Simulation summary

| Formula | Case | Method | Remark | Result |
|---|---|---|---|---|
| amorphous In-Ga oxide (In:Ga = 2:1) | O atom (bonded to 3 In and 1 Ga at 2.00 to 2.44 Å), defect-free, quenched sample 2 | LAK on r2SCAN geometries | such values missed their lab check; a learned potential made the glass | quadrupole coupling C_Q of ¹⁷O 2.98 MHz |
| GaN(0001) with OH and H<sub>2</sub>O coadsorbed in a 3:1 ratio and occupying all top-layer Ga sites | band of the O-H stretch of hydrogen-bonded OH bonded to Ga (one mode per cell), slab model with a cell area of 1.0 nm² | PBEsol | not checked against measurements; the slab has an unscreened polarization field | infrared intensity (per cell, field normal to the surface) 3.6 km/mol |
| amorphous WO<sub>3</sub> with an OH density of 4.1 nm⁻², as a model of native W oxide | reaction OH* + BuPO3H2 → O2P(OH)Bu* + H2O (BuPO3H2 = butylphosphonic acid), 1.46 nm² periodic slab model | r2SCAN+rVV10 | this method missed its lab check on barriers; from a constrained structure, not a true saddle; one patch of a glass that a learned potential made | activation barrier (from the adsorbed state) 1.06 eV; transition-state energy (relative to the separated reactants) -0.60 eV |
| amorphous multicomponent oxide with In, Ga and Zn cations in a mole ratio of 4:2:3 | O atom (bonded to 3 In; 3.10 Å from the defect) at an O vacancy holding two H (charge 0; as two H on metals; the missing O was bonded to 3 In; nearest metals In at 1.9 Å, In at 2.2 Å, In at 2.3 Å, Zn at 2.9 Å and Zn at 3.2 Å) | LAK on r2SCAN geometries | such values missed their lab check; a learned potential made the glass; the sign means little, as η is near 1 | quadrupole coupling C_Q of ¹⁷O 3.34 MHz |
| pristine Cu(111) | reaction [C2H5O]* + HfCp(NMe2)3 → NMe2* + [C2H5O]Hf(C5H5)(NMe2)2 (HfCp(NMe2)3 = (cyclopentadienyl)tris(dimethylamido)hafnium) at a full inhibitor layer of ethanol (bound by EtOH → C2H5O* + ½ H2; 4.7 per nm²), A = 1.48 nm², P = 10 Pa | transition-state theory on r2SCAN+rVV10 | not checked against measurements; an unconfirmed saddle; the separated products may be too high; with estimated vibrations | log10 of the net rate per site in s⁻¹, ignoring competing reactions (150 °C) -11.1; log10 of the net rate per site in s⁻¹, ignoring competing reactions (250 °C) -9.5; log10 of the net rate per site in s⁻¹, ignoring competing reactions (350 °C) -8.3 |
| gaseous SI2⁻ | doublet, anion of: sulfur diiodide | ωB97X-D3(BJ) | - | harmonic wavenumber (mode 1 of 3 in ascending order) 14 cm-1; harmonic wavenumber (mode 2 of 3 in ascending order) 160 cm-1; harmonic wavenumber (mode 3 of 3 in ascending order) 377 cm-1 |
| SiH<sub>3</sub>SiH<sub>2</sub> adsorbed on the Rh(211) surface | - | RPBE//rev-vdW-DF2 | the same calculation in rev-vdW-DF2 missed its lab check; some starts fell apart, so it may be short-lived | formation energy (against SiH4(g) and H2(g)) -1.89 eV |
| gas-phase reaction Al(N(CH3)2)2(CH3O) → AlH(N(CH3)2)2 + HCHO | - | ωB97M(2)//PBE0-D3(BJ) | the same calculation in ωB97M-V missed its lab check on main-group barriers | activation enthalpy at 298 K (one step) 207.6 kJ/mol |